Calculated properties

- TiAgAu (I4mm): r²SCAN E_form -0.24 eV atom⁻¹
- InAl4As3P2 (Imm2, No. 44): LAK (remark: doubtful: it includes the strain energy of another functional's geometry) E_form -0.59 eV atom⁻¹
- K4PdPtS4 (Cm, No. 8): PBEsol E_form -0.95 eV atom⁻¹
- IrAl3 (P2/c, No. 13): PBEsol E_form -0.47 eV atom⁻¹
- GaAlBP3 (P3m1, No. 156): MACE-MPA-0 (machine-learned potential) E_form -0.22 eV atom⁻¹
- Tl2SnMg2Te4 (C2/m, No. 12): r²SCAN E_form -0.61 eV atom⁻¹
- In3Al2P4Sb (R3m, No. 160): SCAN+rVV10 (remark: doubtful: it includes the strain energy of another functional's geometry) E_form -0.35 eV atom⁻¹
- Ba3Fe2S6 (I4/mmm, No. 139): HSE06 (remark: not the ground state) E_form -1.54 eV atom⁻¹
- Ca7MgSeSTe6 (Pm, No. 6): r²SCAN E_form -1.79 eV atom⁻¹
- Ag5Si (P-62m): r²SCAN E_form 0.14 eV atom⁻¹
- CuIn2BiSe2 (I-4m2, No. 119): SOGGA E_form -0.14 eV atom⁻¹
- Sr2PtZn3 (R-3m, No. 166): r²SCAN E_form -0.40 eV atom⁻¹
- MnFe2Co3 (P2/m, No. 10): PET-OMat-S (machine-learned potential) E_form 0.05 eV atom⁻¹
- Li6PO5F (F-43m, No. 216): SOGGA E_form -2.26 eV atom⁻¹
- TiCoAl (I4mm, No. 107): LDA E_form -0.48 eV atom⁻¹
- BaSrNi2Si2 (Imma): MACE-MPA-0 (machine-learned potential) (remark: doubtful: it relaxed to a cell whose proportions differ from the given one's by over 8%) E_form -0.46 eV atom⁻¹
- Na2YLiI5Br (P1, No. 1): LDA (remark: doubtful: it includes the strain energy of another functional's geometry) E_form -1.67 eV atom⁻¹
- AlGaSb2O8 (P2): rev-vdW-DF2 (remark: doubtful: it includes the strain energy of another functional's geometry) E_form -2.02 eV atom⁻¹
- Ga4Al2As5Sb (P3m1, No. 156): r²SCAN E_form -0.42 eV atom⁻¹
- LaAuPd2 (R3m, No. 160): OFR2 E_form -0.65 eV atom⁻¹
- In2Ga2AlAs5 (R3m, No. 160): PET-OMAD-S (machine-learned potential) E_form -0.26 eV atom⁻¹
- Y2HfIn2 (Immm): LAK (remark: doubtful: it includes the strain energy of another functional's geometry) E_form -0.27 eV atom⁻¹
- ZrGeO4 (I41md, No. 109): r2SCAN+rVV10 (remark: doubtful: it includes the strain energy of another functional's geometry) E_form -2.76 eV atom⁻¹
- In2Ga3AsSb4 (Imm2): r2SCAN+rVV10 (remark: doubtful: it includes the strain energy of another functional's geometry) E_form -0.21 eV atom⁻¹
- NiPdAu2Sn8 (I4/mmm, No. 139): MS-B86bl E_form -0.26 eV atom⁻¹
- ZrCo2Si2 (I4/mmm, No. 139): LDA (remark: doubtful: it includes the strain energy of another functional's geometry) E_form -0.91 eV atom⁻¹
- chalcopyrite ZnSnP2 (I-42d): LDA (remark: doubtful: it includes the strain energy of another functional's geometry) E_form -0.19 eV atom⁻¹; vs measured: formation enthalpy -86.6 kJ/mol
- BaAl2SnO6 (P-3m1, No. 164): r2SCAN+D3(BJ) E_form -2.51 eV atom⁻¹
- K3InCl6 (R-3, No. 148): BLYP E_form -1.72 eV atom⁻¹
- Mg2AsN3 (Cmc21, No. 36): r²SCAN E_form -0.66 eV atom⁻¹
- TaVIr2O8 (Immm, No. 71): HSE06 E_form -1.80 eV atom⁻¹
- TiMo2Pt2Al3 (P4mm, No. 99): r²SCAN E_form -0.55 eV atom⁻¹